According to r2SCAN+rVV10, ordered HgSn$_{0.5}$Si$_{0.5}$As$_2$ (I$\bar{4}$, tetragonal) has a wavelength of the reflectance dip of 540 nm and a dip reflectance of 39 %.